Calculated properties

Task: estimate the r²SCAN+rVV10 result for the ligand transfer F* + SiHCl(CH3)2 → Cl* + SiHF(CH3)2, which hands Cl to a top Sn atom (originally bonded to 6 F) on SnF4(001) (1.65 nm² cell).
Answer: change in zero-point energy from the adsorbed state to the transition state -0.01 eV, ZPE correction to the transition-state energy (vs. separated reactants) 0.03 eV, zero-point energy correction to the pre-reaction adsorption energy 0.05 eV and ZPVE correction to ΔE_rxn (separated products relative to separated reactants) 0.00 eV